fcc-Rh(111)/rs-TaN(111)/fcc-Rh(111) with an Ta-terminated, 7-atomic-layer TaN film, listed from the bottom up, matched at 4:3:4 surface cells, strained by up to 0.1%, each crystal's close-packed rows turned from the last one's by 30° then 30°, the two leads aligned; PBEsol + Landauer transport (remark: the same calculation in r2SCAN missed its lab check on sharp joins of pure metals; an idealized interface); RA product 1.17 fΩ m²; electron reflection coefficient R (mean) 72.2 %; ballistic Landauer conductance per unit area 0.6147 ×10¹⁵ S/m²
bcc Mo(110) / L12 Al3Lu(111) junction, listed from the bottom up, matched at 18:4 surface cells, strained by up to 2.3%, close-packed rows parallel; r2SCAN + Landauer transport (remark: this method missed its lab check on sharp joins of pure metals; an idealized interface); RA product 1.63 fΩ m²; average electron reflection coefficient, incident from the bottom Mo 71.7 %; mean interface reflection probability for electrons from the upper Al3Lu 38.3 %; ballistic Landauer conductance per unit area 0.3366 ×10¹⁵ S/m²